Crystal	Space group	System	Method	Result
Zn2AuSbO6	P21/c, no. 14	-	r²SCAN+rVV10	theoretical density 6.85 g/cm3; E_hull (compound itself excluded from the hull) 132 meV/atom; cohesive energy per atom 3.89 eV per atom
ScMgCBr	P63mc, no. 186	-	r2SCAN meta-GGA	theoretical density 3.71 g/cm3; E_hull (compound itself excluded from the hull) 45 meV/atom; cohesive energy per atom 4.59 eV per atom
LaTiAs2	P-3m1, no. 164	-	r²SCAN+rVV10	theoretical density 5.99 g/cm3; cohesive energy per atom 5.02 eV per atom; electronic DOS g(EF) 0.271 per eV per atom
Ca5Fe6O14	R-3, no. 148	-	r2SCAN meta-GGA	theoretical density 3.66 g/cm3; E_hull (compound itself excluded from the hull) 80 meV/atom; cohesive energy per atom 5.40 eV per atom
GdAlO2	P21/m, no. 11	-	r2SCAN meta-GGA	theoretical density 5.67 g/cm3; E_hull (compound itself excluded from the hull) 265 meV/atom; cohesive energy per atom 6.16 eV per atom; electronic DOS g(EF) 0.11 per eV per atom
Be15Al4O21	Cm, no. 8	-	HSE06 hybrid DFT	theoretical density 3.27 g/cm3; E_hull (compound itself excluded from the hull) 47 meV/atom
YGe3N3	P1	-	r2SCAN meta-GGA	theoretical density 5.35 g/cm3; E_hull (compound itself excluded from the hull) 110 meV/atom; cohesive energy per atom 4.84 eV per atom; electronic DOS g(EF) 0.05 per eV per atom
Zn3VO5	C2, no. 5	-	r²SCAN+U	theoretical density 5.80 g/cm3; E_hull (compound itself excluded from the hull) 84 meV/atom
ScCr2Co	Imma, no. 74	-	r2SCAN meta-GGA	theoretical density 6.02 g/cm3; E_hull (compound itself excluded from the hull) 50 meV/atom; cohesive energy per atom 4.03 eV per atom; electronic DOS g(EF) 0.27 per eV per atom
NdPd3H4	P4mm, no. 99	-	r²SCAN+rVV10	theoretical density 8.61 g/cm3; E_hull (compound itself excluded from the hull) 114 meV/atom; electronic DOS g(EF) 0.20 per eV per atom
TaMoC	C2/m, no. 12	-	r2SCAN meta-GGA	theoretical density 12.16 g/cm3; E_hull (compound itself excluded from the hull) 54 meV/atom; cohesive energy per atom 7.48 eV per atom; electronic DOS g(EF) 0.37 per eV per atom
Nd2PdPb	Pmn21, no. 31	-	r2SCAN meta-GGA	theoretical density 8.88 g/cm3; E_hull (compound itself excluded from the hull) 66 meV/atom; electronic DOS g(EF) 0.30 per eV per atom
CuSi3	P-3m1	-	r2SCAN meta-GGA	theoretical density 3.45 g/cm3; E_hull (compound itself excluded from the hull) 104 meV/atom; cohesive energy per atom 4.40 eV per atom; electronic DOS g(EF) 0.12 per eV per atom
Sc8As2S15	P-1, no. 2	no spin	r²SCAN+rVV10	theoretical density 3.12 g/cm3; cohesive energy per atom 5.21 eV per atom
YSc2Ge	P42/n, no. 86	-	r2SCAN meta-GGA	theoretical density 4.39 g/cm3; E_hull (compound itself excluded from the hull) 122 meV/atom; cohesive energy per atom 4.53 eV per atom; electronic DOS g(EF) 0.75 per eV per atom
In2SiO3	P1, no. 1	-	r2SCAN meta-GGA	theoretical density 5.17 g/cm3; E_hull (compound itself excluded from the hull) 46 meV/atom; cohesive energy per atom 4.99 eV per atom; electronic DOS g(EF) 0.09 per eV per atom